DFT results

| Crystal | Space group | Method | Result |
|---|---|---|---|
| BiCl₆MnNa | #163 | r²SCAN+U+rVV10 | principal EFG component Vzz at the Cl site -8.80 ×10²¹ V/m²; ηQ(Cl) 0.65; modulus of the chlorine nuclear quadrupole coupling e²Qq/h 17.4 MHz; highest ν_NQR(Cl) 9.28 MHz |
| silica | #59 | r²SCAN+SOC | spin-orbit-induced spin splitting in the valence band 0.00 meV; k-linear spin-splitting coefficient of the valence band 0.00 eV Å; spin splitting of the conduction band 0.00 meV; k-linear conduction-band spin-splitting coefficient 0.00 eV Å |
| AlF₅Ge | #71 | r²SCAN | dNN(Al–F) 1.78 Å; dNN(Ge–F) 2.13 Å |
| Y4MgCr3O12 | P-1 | r²SCAN+U | average QTAIM atomic volume of Y 12.0 Å^3; average QTAIM atomic volume of Mg 4.4 Å^3; average QTAIM atomic volume of Cr 7.2 Å^3; average QTAIM atomic volume of O 12.1 Å^3 |
| Ca₅PSb₂ | #62 | r²SCAN+rVV10 | mean Bader charge on calcium atoms 1.34 e; mean Bader charge on antimony atoms -2.12 e; mean Bader charge on phosphorus atoms -2.16 e |
| GeO₄Si | #82 | r²SCAN | calculated direct-gap volume deformation potential aV -2.80 eV; bulk modulus of elasticity 26.9 GPa |
| CsO₃RbZr | #15 | HSE | calculated bandgap energy 4.94 eV |
| HfIr₆Nb | #123 | r²SCAN | bulk modulus 320 GPa |